Simulation summary

At the rev-vdW-DF2 level, Rb3LuF6 (C2/m) (remark: doubtful: it includes the strain energy of another functional's geometry) shows an E_f of -3.39 eV atom⁻¹.
At the PET-MAD-S 1.6 (machine-learned potential) level, Ti3NbC2N2 (R3m) shows an E_f of -1.39 eV atom⁻¹.
According to PET-MAD-S 1.6 (machine-learned potential), Sr4PSbCl2 (P2/m) has an E_f of -1.88 eV atom⁻¹.
According to r2SCAN, Sc2Ag3 (I4/mmm) has an E_f of -0.28 eV atom⁻¹.
At the PET-MAD-S 1.6 (machine-learned potential) level, Cu7MgAu6 (Amm2) shows an E_f of -0.06 eV atom⁻¹.
At the r2SCAN level, NiRh2Ta (I4/mmm) shows an E_f of -0.45 eV atom⁻¹.
According to OFR2, Fe4Co8Si3Ge (Pm-3m) (remark: doubtful: it includes the strain energy of another functional's geometry) has an E_f of -0.33 eV atom⁻¹.
According to HSE06, Cd4ZnSeSTe3 (Cm) has an E_f of -0.63 eV atom⁻¹.
According to rev-vdW-DF2, TiHf2Ge2 (C2/m) (remark: doubtful: it includes the strain energy of another functional's geometry) has an E_f of -0.57 eV atom⁻¹.
According to r2SCAN, BaZnBiSb (I4/mmm) has an E_f of -0.71 eV atom⁻¹.
At the PBEsol level, Zn2Cu4SiGeS8 (Amm2) shows an E_f of -0.54 eV atom⁻¹.
At the mBEEF level, AcZnPO (P4/nmm) (remark: doubtful: it includes the strain energy of another functional's geometry) shows an E_f of -2.02 eV atom⁻¹.
According to PBEsol, K2MnI3Cl3 (Fmm2) has an E_f of -1.21 eV atom⁻¹.
According to PBEsol, ZnCd4Te5 (I-4) has an E_f of -0.38 eV atom⁻¹.
According to PBEsol, V4Ru3Co (P4/mmm) has an E_f of -0.20 eV atom⁻¹.
According to vdW-DF3-opt2, In3Au7 (P-3c1) (remark: doubtful: it includes the strain energy of another functional's geometry) has an E_f of -0.14 eV atom⁻¹.
At the r2SCAN level, InAl3Sr4 (Pm) shows an E_f of -0.29 eV atom⁻¹.
According to LDA, InCo2Y2 (P4/mbm) (remark: doubtful: it includes the strain energy of another functional's geometry) has an E_f of -0.30 eV atom⁻¹.
At the r2SCAN+D3(BJ) level, a sheet of HfZrVS6 (R3) (1 layer) shows an E_f of -1.48 eV atom⁻¹.
At the HSE06 level, SnInBr3 (R3c) (remark: doubtful: it includes the strain energy of another functional's geometry) shows an E_f of -0.80 eV atom⁻¹.
When ZrS2 (P-3m1) is measured, the formation enthalpy is -135.3 kcal/mol (298 K). At the SevenNet-l3i5+D3(BJ) (machine-learned potential) level, ZrS2 (R-3m) shows an E_f of -1.62 eV atom⁻¹.
According to HSE06, Ir2Si (Fm-3m) (remark: doubtful: it includes the strain energy of another functional's geometry) has an E_f of -0.59 eV atom⁻¹.
According to PET-OMat-S (machine-learned potential), CdAg2GeSeTe3 (Ama2) has an E_f of -0.21 eV atom⁻¹.
According to HSE06, Ga2Sc6N (Fm-3m) (remark: doubtful: it includes the strain energy of another functional's geometry) has an E_f of -0.82 eV atom⁻¹.